Crystal; Symmetry; Method; Formation energy [eV/atom]
Li2AcNpF8; I-4; r²SCAN; -3.92
Sr2IrAuC; P4/mmm; r²SCAN; -0.47